PBEsol run on full-Heusler Co2ZrGa in Fm-3m finished: density of electronic states g(E) within roughly 0.4 eV on either side of the Fermi level = 0.601 states/eV per atom, spin polarisation of the electronic states near the Fermi level = 32.84 %, maximum local spin moment = 0.559 μ_B
PBEsol run on Sc6InGaAl4N12 in P-1 finished: Ga–neighbour distance averaged over the 6 closest atoms = 2.147 Å
PBEsol run on CaIn in I4/mmm, (100) surface, 3.6 Å film finished: density of electronic states g(E) within roughly 0.2 eV on either side of the Fermi level = 1.120 states/eV per atom
PET-MAD-S 1.6 (machine-learned potential) run on 4H-ZnS, neutral zinc vacancy (V_Zn) (site 2 of 2), 32-atom supercell, Zn-rich conditions finished: defect formation enthalpy ΔHf = 4.9 eV
PBE run on ZrNbBSi in R3m, (11-20) surface, 6.8 Å film finished: density of electronic states g(E) within roughly 0.2 eV on either side of the Fermi level = 0.773 states/eV per atom
LDA run on Mo3S4Se2 in Cm, No. 8, free-standing 2D crystal, 1 monolayer (remark: doubtful) finished: electron affinity χ = 4.3 eV
PBE+D3(BJ) run on Pt2Se3Te in P3m1, sheet, 1 layer (remark: doubtful) finished: vacuum work function = 4.9 eV
PBEsol run on AuAg6 in R-3, No. 148 finished: min. optical phonon freq. at Γ (imag. as negative) = 83.96 cm⁻¹
PET-OMat-S (machine-learned potential) run on TaPbSeS in P31m, No. 157 finished: B0 = 59 GPa
PBE run on CsCl-type MgRh in Pm-3m, (110) surface, 4.4 Å film finished: calculated band gap = 0.0 eV
PBEsol run on Ga2AlAs3 in Imm2, No. 44, silicon replacing gallium (Si_Ga), on 1 of 10 sublattice sites finished: cell length a = 4.012 Å, b lattice parameter = 12.09 Å, cell parameter along the c axis = 5.684 Å, mean distance between the dopant and its 4 nearest neighbours = 2.405 Å, per-atom volume change ΔV/V0 = -0.115 %
MEAM (force field) run on fcc Pt(001) surface, 17.9 Å thick film finished: surface energy per unit area = 2.3 J/m2; vs expt.: Pt (Fm-3m): mean surface energy = 2.28 J/m² (solid at melting point)
HSE06 run on YSb, thin (001)-oriented layer, t ≈ 9 Å, outermost Y atoms replaced with La (remark: doubtful: the step to a band edge, which was taken from another method's bands, may not hold here) finished: vacuum work function = 3.4 eV
PBE run on libethenite (HCu2PO5), nitrogen replacing oxygen (N_O) (site 2 of 4), on 1 of 20 sublattice sites finished: calculated E_LUMO − E_HOMO = 0.000 eV
PBE+D3(BJ) run on TaWS4 in Cm, No. 8, free-standing 2D crystal, 2 ML finished: density of electronic states g(E) within roughly 0.2 eV on either side of the Fermi level = 0.303 states/eV per atom
r2SCAN+rVV10 run on SnGe2SeTe2 in P3m1, No. 156, antimony replacing selenium (Sb_Se), on 1 of 4 sublattice sites (remark: doubtful: it includes the strain energy of another functional's geometry) finished: substitutional energy = 1.1 eV